DFT results

At the r²SCAN level, thallium chloride in Fm-3m, cubic shows a volumetric mass density of 5.98 g/cm³ and a cohesion energy of 2.86 eV per atom. As measured, it has a density of 6.37 g/cm³ (NaCl structure). As measured, TlCl (Pm-3m) has a cohesive energy of 121.7 kcal/mol.

According to r²SCAN, LiZnGaSe3 (lithium zinc gallium selenide) in Cm, monoclinic has a volumetric mass density of 4.54 g/cm³, an E_compound − E_competing phases of 17 meV/atom and a cohesion energy of 3.22 eV per atom.

According to r2SCAN+rVV10, TiSiAs in P4/nmm, tetragonal has a volumetric mass density of 5.35 g/cm³, an E_compound − E_competing phases of 33 meV/atom, a cohesion energy of 4.95 eV per atom and a DOS at E_F of 0.35 per eV per atom.

At the r²SCAN level, NaCoAs (sodium cobalt arsenide) in P4/nmm, tetragonal shows a volumetric mass density of 4.98 g/cm³, an E_compound − E_competing phases of 19 meV/atom, a cohesion energy of 3.22 eV per atom and a DOS at E_F of 0.64 per eV per atom.

According to r²SCAN, YFe2GeSi in I4mm, tetragonal has a volumetric mass density of 6.20 g/cm³, an E_compound − E_competing phases of 2 meV/atom, a cohesion energy of 4.93 eV per atom and a DOS at E_F of 0.27 per eV per atom.

According to r2SCAN+rVV10, germane in I41, tetragonal has a volumetric mass density of 2.67 g/cm³, an E_compound − E_competing phases of 180 meV/atom and a cohesion energy of 2.50 eV per atom.

At the PBE level, TiCoAs (titanium cobalt arsenide) in Pnma, orthorhombic shows a volumetric mass density of 7.42 g/cm³, an E_compound − E_competing phases of 45 meV/atom, a cohesion energy of 5.22 eV per atom and a DOS at E_F of 0.22 per eV per atom.

At the r²SCAN level, GdPtGa intermetallic in P-62m, hexagonal shows a volumetric mass density of 11.71 g/cm³, an E_compound − E_competing phases of 24 meV/atom, a cohesion energy of 5.30 eV per atom and a DOS at E_F of 0.53 per eV per atom.

At the r²SCAN level, FeBeSi in Fdd2 shows a volumetric mass density of 5.38 g/cm³, an E_compound − E_competing phases of -12 meV/atom and a cohesion energy of 4.65 eV per atom. Measurements on FeBeSi (Γ) find a density of 5.13 g/cm³.

At the r2SCAN+rVV10 level, chlorine difluoride in P-1, triclinic shows a volumetric mass density of 2.48 g/cm³, an E_compound − E_competing phases of 52 meV/atom and a cohesion energy of 1.65 eV per atom.

At the r²SCAN level, HfTi2N3Cl3 in Pmmn, orthorhombic shows a volumetric mass density of 4.23 g/cm³, an E_compound − E_competing phases of 20 meV/atom and a cohesion energy of 5.68 eV per atom.

According to r2SCAN+D4, (SCl2)(POCl3) in P21/m, monoclinic has a volumetric mass density of 2.00 g/cm³ and an E_compound − E_competing phases of 47 meV/atom.